When ZrHfN2 [Pmmn] is calculated with PET-OMat-S (machine-learned potential), the frequency of the lowest Γ-point optical mode (negative values denote imaginary frequencies) is 109.6 cm⁻¹.

When trigonal BaSi2 [P-3m1] (+4.5% shear strain between [11-20] and [0001]) is calculated with r2SCAN meta-GGA, the frequency of the lowest Γ-point optical mode (negative values denote imaginary frequencies) is 121.2 cm⁻¹.

We ran PBE+U on Co₂Mg₂O₉Ta₂ [P3̄c1, No. 165] and found that its volume per atom is 11.1 A^3/atom.

When S₈TiVW₂ [Pmm2, No. 25] is calculated with rSCAN (remark: doubtful: it includes the strain energy of another functional's geometry), the formation energy from the elements is -0.98 eV atom⁻¹.

When Al₂N₇Sc₅ [C2/m, No. 12] is calculated with DFT (PBEsol), the unit-cell edge length a is 10.21 Å, the unit-cell parameter b is 3.079 Å, the c-axis lattice parameter is 9.329 Å, the calculated density is 4.296 g/cc, the avg. NN distance rNN is 2.144 Å and the angle β between the conventional lattice vectors a and c is 96.38 °.

When BInNP [P3m1, No. 156] (on the lattice of GaBNP) is calculated with r2SCAN meta-GGA, the computed Eg is 0.53 eV.

We ran DFT (PBEsol) on lanthanum ferrite (LaFeO₃) [Imma, No. 74] and found that its calculated density is 7.215 g/cc, its avg. NN distance rNN is 2.029 Å, its unit-cell edge length a is 5.384 Å, its unit-cell parameter b is 7.606 Å, its c-axis lattice parameter is 5.457 Å and its shortest distance between iron and a neighbouring atom is 1.928 Å. In experiments on LaFeO3 (orthorhombic perovskite, Pbnm, Pnma), the density is 6.705 g/cm³ (powder, XRD Rietveld refinement).

When NiAs-type BaO [P63/mmc] (-1.6% uniaxial strain along [1-100]) is calculated with DFT (PBEsol), the unit-cell edge length a is 3.710 Å, the c-axis lattice parameter is 6.547 Å, the calculated density is 6.445 g/cc, the avg. NN distance rNN is 2.685 Å, the minimum first-shell distance around Ba is 2.685 Å and the longest Ba–X distance (X = first-shell neighbor) is 2.717 Å. When unstrained BaO (rock salt, Fm-3m) is measured, the density is 5.992 g/cm³ (298 K, X-ray density).